Calculated properties

DFT (r2SCAN) run on Mg3In2Sn3 (#5), tin-119 Mössbauer spectra finished: ⟨δ⟩ relative to CaSnO3 or SnO2 = 2.54 mm/s
DFT (r2SCAN) run on Ca2IrPd3Sn4 (P-4m2), 119Sn Mössbauer spectrum finished: ⟨δ⟩ relative to CaSnO3 or SnO2 = 1.74 mm/s
DFT (r2SCAN) run on Y6Ir2Sn (#71), tin-119 Mössbauer spectra finished: ⟨δ⟩ relative to CaSnO3 or SnO2 = 1.78 mm/s
r²SCAN+rVV10 run on CdZnSn2As4 (I-4), 119Sn Mössbauer spectrum finished: ⟨δ⟩ relative to CaSnO3 or SnO2 = 1.80 mm/s
DFT (r2SCAN) run on ScAgSn (#189), tin-119 Mössbauer spectra finished: ⟨δ⟩ relative to CaSnO3 or SnO2 = 1.68 mm/s
DFT (r2SCAN) run on Sr3Au8Sn3 (Pnnm), 119Sn Mössbauer spectrum finished: ⟨δ⟩ relative to CaSnO3 or SnO2 = 1.86 mm/s
DFT (r2SCAN) run on CaPd6Sn4 (P-6m2), 119Sn Mössbauer spectrum finished: ⟨δ⟩ relative to CaSnO3 or SnO2 = 1.76 mm/s
DFT (r2SCAN) run on CrSn2 (#70), tin-119 Mössbauer spectra finished: ⟨δ⟩ relative to CaSnO3 or SnO2 = 2.36 mm/s
r²SCAN+rVV10 run on SrSn4Se6 (#1), tin-119 Mössbauer spectra finished: ⟨δ⟩ relative to CaSnO3 or SnO2 = 2.91 mm/s
r²SCAN+rVV10 run on Sn4BiSb5 (#139), tin-119 Mössbauer spectra finished: ⟨δ⟩ relative to CaSnO3 or SnO2 = 2.53 mm/s
DFT (r2SCAN) run on Rh2IrSn4 (#12), tin-119 Mössbauer spectra finished: ⟨δ⟩ relative to CaSnO3 or SnO2 = 1.92 mm/s
DFT (r2SCAN) run on Ba2Ag5Sn3 (Ibam), 119Sn Mössbauer spectrum finished: ⟨δ⟩ relative to CaSnO3 or SnO2 = 1.99 mm/s
DFT (r2SCAN) run on Ba3Sn4 (#136), tin-119 Mössbauer spectra finished: ⟨δ⟩ relative to CaSnO3 or SnO2 = 2.14 mm/s
DFT (r2SCAN) run on CaAgSn2 (#63), tin-119 Mössbauer spectra finished: ⟨δ⟩ relative to CaSnO3 or SnO2 = 2.02 mm/s
DFT (r2SCAN) run on Sn3GeO8 (#71), tin-119 Mössbauer spectra finished: ⟨δ⟩ relative to CaSnO3 or SnO2 = 0.04 mm/s
DFT (r2SCAN) run on CePd2Sn2 (P21/m), 119Sn Mössbauer spectrum finished: ⟨δ⟩ relative to CaSnO3 or SnO2 = 1.73 mm/s